{"formula": "a 2-atom Mg cluster on α-cristobalite SiO2(101) with 2.4 OSiMe3 and 2.4 OH per nm²", "case": "lowest form found, unreacted with the surface", "xc": "HSE06+D3(BJ)//r²SCAN+rVV10", "remark": "the same calculation in r2SCAN+rVV10 missed its lab check; an atom lies within the surface; includes the cost of raising sunken adatoms to the surface", "energy per atom to break the cluster up completely into isolated adatoms on the surface [eV]": -0.03, "reaction energy for cluster(N) → cluster(N−1) + isolated adatom, all adsorbed [eV]": -0.05}